Within GGA-PBE, a neutral Si vacancy (site 2 of 2) in Ti2PtNiSi2 in Pmc21 (24-atom cell, from the pure elements) is found to have a formation enthalpy of 3.09 eV.
Within GGA-PBE, a neutral Al-on-In antisite (site 2 of 4) in ordered In0.8Al0.2P0.6Sb0.4 in Cm (pure-element reservoirs, 30-atom supercell) (remark: doubtful: it includes the strain energy of another functional's geometry) is found to have a formation enthalpy of -0.45 eV.
Within PET-OMat-S (machine-learned potential), the neutral Se vacancy (next to 6 Sn) in PbSn3Se4 in Pm-3m (pure-element reservoirs, 32-atom supercell) is found to have a formation enthalpy of 2.16 eV.
Within SevenNet-l3i5 (machine-learned potential), a neutral Si vacancy in Zn2SiO4 in I-42d (28-atom cell, from the pure elements) is found to have a formation enthalpy of 14.21 eV.
A neutral Al-on-Ni antisite (site 1 of 2) in Al5Ni3Co2 in Cmmm (pure-element reservoirs, 40-atom supercell) was studied in GGA-PBEsol, where its formation enthalpy equals 1.68 eV.
Within PET-OMat-S (machine-learned potential), the neutral Ta vacancy in NbTaCN in P3m1 (pure-element reservoirs, 36-atom supercell) is found to have a formation enthalpy of 1.81 eV.
A neutral Li interstitial in Y6InAlN8 in C2/m (32-atom cell, from the pure elements) was studied in r²SCAN (remark: doubtful: it includes the strain energy of another functional's geometry), where its formation enthalpy equals 2.99 eV.
Neutral N in an interstitial position in manganese monotelluride (MnTe) in Cmc21 (32-atom simulation cell, Mn-rich chemical potentials) was studied in PET-OMat-S (machine-learned potential) (remark: doubtful), where its formation enthalpy equals 0.40 eV.